Q: What does DFT-PBEsol give for stannite copper zinc germanium selenide (space group I-42m, no. 121) (uniaxial strain ε = -2.4% along [100]) (remark: without LO-TO splitting)?
A: The top zone-centre optical mode is 263 cm-1.

Q: What does PET-MAD-S 1.6 (machine-learned potential) give for stannite CuZn2InS4 (space group I-42m, no. 121) (uniaxial strain ε = +2.4% along [110]) (remark: without LO-TO splitting)?
A: The top zone-centre optical mode is 324 cm-1.

Task: estimate the DFT-r2SCAN result for BaAu3In (space group I4mm) (remark: without LO-TO splitting).
Answer: top zone-centre optical mode 156 cm-1

Q: What does DFT-PBEsol give for Ga3AlN2As2 (space group R3m, no. 160) (remark: without LO-TO splitting)?
A: The top zone-centre optical mode is 662 cm-1.